Computed values

Al(C₂H₅)₃* + RuCl₂(CO)₃* -> Al(C₂H₅)₃Cl* + RuCl(CO)₃* on Al-terminated RuAl (100) / r2SCAN+rVV10//rev-vdW-DF2 (remark: this method puts whole depositions too far uphill; a pose with a barely broken bond is lower) / ΔE_rxn (species adsorbed separately) -0.30 eV
CH₃ adsorbed on the Mo(110) surface precovered with 7.1 × 10^14 F atoms/cm², slab cell with a surface area of 1.12 nm² / r2SCAN+rVV10//rev-vdW-DF2 (remark: the same calculation in rev-vdW-DF2 missed its lab check on clean surfaces; the layer rearranges into a higher form than its reference, and a lower one may exist) / E_ads (negative if bound) -2.35 eV / change in adsorbate binding energy from the clean surface (positive = weakened, negative = strengthened) 0.30 eV
SiH₂Cl + SiH₃Cl abstraction channel of the gas-phase SiH₂Cl₂ + SiH₃ reaction / ωB97M-V//ωB97X-D3(BJ) / Eckart κ(T) for the highest transition state at T = 100 °C 1 / Eckart κ(T) for the highest transition state at T = 200 °C 1 / Eckart κ(T) for the highest transition state at T = 300 °C 1 / Eckart κ(T) for the highest transition state at T = 400 °C 1
bare (0001) surface of β-Si₃N₄, reaction HfCl4 → HfCl3* + Cl* (dissociative adsorption), in-plane supercell area 1.50 nm² / ωB97M-V//r2SCAN+rVV10 (remark: not checked against measurements; other bonds change too) / energy of reaction, from isolated reactants to product -6.04 eV
polar orthorhombic (Pca21) ZrO₂ with Ce on 18.8% of the cation sites, no applied stress, one quasirandom Zr₂₆Ce₆O₆₄ supercell, single-domain homogeneous reversal, Pbcm-mediated, O crossing from one side of the cation planes to the other / HSE06 on r2SCAN+rVV10 geometries (remark: not checked against measurements) / polarization reversal barrier 153.0 meV per formula unit
α-cristobalite SiO₂(101) slab with 4.9 single Si–OH groups per square nanometer of surface, reaction O-H* + SiHCl3 → O-SiCl3* + H2 (first ligand exchange), A_cell = 1.63 nm² / HSE06-D3(BJ)//r2SCAN+rVV10 / theoretical HOMO–LUMO gap of the thin slab before reaction (including surface states) 7.75 eV / vacuum-aligned highest occupied eigenvalue of the initial slab -9.20 eV / vacuum-referenced LUMO level of the slab prior to the reaction -1.44 eV / theoretical gap between the highest occupied and lowest unoccupied levels of the thin slab at the transition state (surface states included) 6.82 eV / theoretical thin-slab Eg including surface states after reaction and desorption of any gaseous byproduct 7.71 eV / highest occupied level of the slab relative to the vacuum level after the reaction and removal of any gaseous product -9.11 eV
otherwise H-covered GaN(0001), strained by −3.0% in its plane, reaction CH3* + H* → CH4(g) (recombinative desorption) at two neighbouring top atoms (Ga-CH3 and Ga-H), H on three top atoms in four, 0.99 nm² cell / transition-state theory on rev-vdW-DF2//r2SCAN+rVV10 (remark: r2SCAN+rVV10 missed its lab check on barriers) / base-10 logarithm of the barrier-crossing rate constant in s⁻¹ at 700 °C 1.2 / base-10 logarithm of the barrier-crossing rate constant in s⁻¹ at 900 °C 3.2 / base-10 logarithm of the barrier-crossing rate constant in s⁻¹ at 1100 °C 4.7
one adsorbed Cu atom at a B-type step (triangular microfacet) of Cu(111) with an alternating Cu–Mg step edge / transition-state theory on PBEsol with r2SCAN+rVV10's prefactor (remark: the same calculation in r2SCAN+rVV10 missed its lab check on barriers; the adatom is metastable, as it's lower once it enters or rearranges the surface; the added element's arrangement is assumed) / per-path rate constant for interlayer hopping down the step at 25 °C 14 s⁻¹ / per-path rate constant for interlayer hopping down the step at 100 °C 3100 s⁻¹ / per-path rate constant for interlayer hopping down the step at 250 °C 1.5e+06 s⁻¹ / per-path rate constant for interlayer hopping down the step at 400 °C 4.6e+07 s⁻¹
freestanding corundum-type Al₂O₃ (α phase, R-3c) nanosheet with (01-12) faces and a thickness of 8 cation layers, hkl in the 4.8 × 4.8 × 13.0 Å cell setting, 1 H₂O/24 Å² adsorbed on each face / one-shot HSE06 on r2SCAN+rVV10 orbitals and geometries (remark: not checked against measurements; sensitive to the arrangement of H; the k-mesh can miss a band edge) / EA (bulk band edge, mean of both faces) -0.28 eV
InGaZnO₄ (amorphous, low density, 5.53 g/cm³), O atom (bonded to 2 In and 1 Zn at 1.96 to 2.07 Å), melt-quench model no. 7, without defects / r2SCAN (remark: such values missed their lab check; a learned potential made the glass) / ¹⁷O QCC (C_Q) -3.44 MHz / asymmetry ηQ of the quadrupole coupling tensor 0.77
trigonal V₂N (P-31m, No. 162), Cu diffusion via vacancies, replacing vanadium, with a vanadium-site vacancy as its partner / r2SCAN / q_Bader(Cu) at the transition state 0.09 e / Cu magnetic moment at the saddle point 0.01 μB / relaxation volume ΔV_rel at the transition state 0.2 Å^3 / closest Cu-N contact in the saddle-point configuration 2.03 Å
isolated neutral Al–Sb diatomic system, lowest electronic state found, unrestricted calculation / scalar-relativistic r2SCAN / expectation value of the S² operator with the atoms 2 Å apart 0.00 / expectation value of the S² operator with the atoms 2.2 Å apart 2.01 / expectation value of the S² operator with the atoms 2.4 Å apart 2.01
c-BN, Ni interstitial (Niᵢ), charge state +2, 2 unpaired electrons, free-carrier scattering neglected, defect concentration 1 × 10²⁰ cm⁻³ / r2SCAN + T-matrix and Boltzmann transport (remark: this method missed its lab check on dopants that give free carriers; the defect's scattering is probably a little low; leaves out scattering by the defect's spin or reorientation; rough, as a distortion around the defect is nearly unstable) / mode-averaged phonon-defect scattering rate at 3 THz with only the interatomic force constants (IFCs) perturbed 1.9 ns⁻¹ / mode-averaged phonon-defect scattering rate at 4 THz with only the interatomic force constants (IFCs) perturbed 7.1 ns⁻¹ / mode-averaged phonon-defect scattering rate at 6 THz with only the interatomic force constants (IFCs) perturbed 57 ns⁻¹ / mode-averaged phonon-defect scattering rate at 8 THz with only the interatomic force constants (IFCs) perturbed 270 ns⁻¹ / mode-averaged phonon-defect scattering rate at 12 THz with only the interatomic force constants (IFCs) perturbed 240 ns⁻¹ / mode-averaged phonon-defect scattering rate at 16 THz with only the interatomic force constants (IFCs) perturbed 190 ns⁻¹
β-phase Ga₂O₃ (C2/m) doped on Ga sites to Nb/(Nb + Ga) = 2.5 at.% (9.5×10²⁰ Nb atoms/cm³), ordered array of neutral impurities, 6 nearest-neighbor O, pure host's r2SCAN lattice, local symmetry Cs, spin-orbit coupling neglected / r2SCAN (remark: the same calculation in HSE06 missed its lab check; dopant states pin the Fermi level, so the carrier count is an estimate) / theoretical Δ(EC − EV) on doping for the host-like band edges 0.096 eV
F_O in amorphous In-Ga-Zn-O (In:Ga:Zn = 3:2:1), charge -1, as a fluoride ion, with two electrons trapped near it, with F bonded to Ga at 1.94 Å, In at 2.33 Å, In at 2.52 Å / r2SCAN (remark: a learned potential made the glass) / highest defect-mode frequency in the harmonic, fixed-host approximation 391 cm-1 / Bader charge q_Bader of that F -0.81 e
L12 Al₃Sc Σ5 (210)[001] symmetric tilt boundary with W replacing Sc, areal solute density 0.89 atoms/nm² / r2SCAN (remark: not checked against measurements) / E_seg (best site, relative to the matching site in bulk Al₃Sc, negative if bound) -0.43 eV